[r2SCAN+rVV10] BaYbCdSb2 (Cmc2_1, orthorhombic): sunlight absorbed by an opaque piece = 64 %, daylight through a 10 nm film = 34 %, width of hyperbolic range = 0.00 eV, mean interband ε2 from 800 to 2500 nm = 4.6
[DFT (r2SCAN)] ScHfPTe (R3m, rhombohedral): sunlight absorbed by an opaque piece = 52 %, daylight through a 10 nm film = 39 %, width of hyperbolic range = 0.00 eV, mean interband ε2 from 800 to 2500 nm = 31
[DFT (r2SCAN)] NpCuPO (P4/nmm, tetragonal): sunlight absorbed by an opaque piece = 56 %, daylight through a 10 nm film = 38 %, mean interband ε2 from 800 to 2500 nm = 20
[DFT (r2SCAN)] RhZnAl3 (P2_1/c, monoclinic): sunlight absorbed by an opaque piece = 45 %, daylight through a 10 nm film = 13 %, width of hyperbolic range = 0.00 eV, mean interband ε2 from 800 to 2500 nm = 24
[DFT (r2SCAN)] Ca4CuAuN2 (Amm2, orthorhombic): sunlight absorbed by an opaque piece = 56 %, daylight through a 10 nm film = 41 %, width of hyperbolic range = 0.77 eV, mean interband ε2 from 800 to 2500 nm = 8.0
[DFT (r2SCAN)] Mn4GeSiC2 (P-6m2, hexagonal): sunlight absorbed by an opaque piece = 45 %, daylight through a 10 nm film = 20 %, width of hyperbolic range = 0.00 eV, mean interband ε2 from 800 to 2500 nm = 29
[r2SCAN+U] Cu3MgFe4O12 (Im-3, cubic): sunlight absorbed by an opaque piece = 68 %, daylight through a 10 nm film = 56 %, mean interband ε2 from 800 to 2500 nm = 11
[DFT (r2SCAN)] Tb2Mn3Cu9P7 (P-6, hexagonal): sunlight absorbed by an opaque piece = 51 %, daylight through a 10 nm film = 22 %, width of hyperbolic range = 0.00 eV, mean interband ε2 from 800 to 2500 nm = 17
[r2SCAN+rVV10] Sr2HgBi2 (Cmc2_1, orthorhombic): sunlight absorbed by an opaque piece = 57 %, daylight through a 10 nm film = 23 %, width of hyperbolic range = 0.00 eV, mean interband ε2 from 800 to 2500 nm = 5.5
[r2SCAN+rVV10] PrYbSe3 (Cmcm, orthorhombic): sunlight absorbed by an opaque piece = 76 %, daylight through a 10 nm film = 72 %, width of hyperbolic range = 0.00 eV, mean interband ε2 from 800 to 2500 nm = 5.8
[r2SCAN+rVV10] BaAgBi (P-6m2): sunlight absorbed by an opaque piece = 58 %, daylight through a 10 nm film = 28 %, width of hyperbolic range = 0.00 eV, mean interband ε2 from 800 to 2500 nm = 5.9
[DFT (r2SCAN)] MgVGe (P4/nmm, tetragonal): sunlight absorbed by an opaque piece = 51 %, daylight through a 10 nm film = 26 %, mean interband ε2 from 800 to 2500 nm = 24
[DFT (r2SCAN)] RhSbTe (P2_1/c, monoclinic): sunlight absorbed by an opaque piece = 50 %, daylight through a 10 nm film = 17 %, width of hyperbolic range = 0.00 eV, mean interband ε2 from 800 to 2500 nm = 7.1
[DFT (r2SCAN)] LaPS (Pnma, orthorhombic): sunlight absorbed by an opaque piece = 68 %, daylight through a 10 nm film = 53 %, width of hyperbolic range = 0.00 eV, mean interband ε2 from 800 to 2500 nm = 6.2
[DFT (r2SCAN)] SrCa2Ag2Sn2 (R-3m): sunlight absorbed by an opaque piece = 54 %, daylight through a 10 nm film = 17 %, width of hyperbolic range = 0.00 eV, mean interband ε2 from 800 to 2500 nm = 4.6
[r2SCAN+rVV10] TlCuZrTeS2 (Cmcm, orthorhombic): sunlight absorbed by an opaque piece = 65 %, daylight through a 10 nm film = 38 %, width of hyperbolic range = 0.00 eV, mean interband ε2 from 800 to 2500 nm = 1.6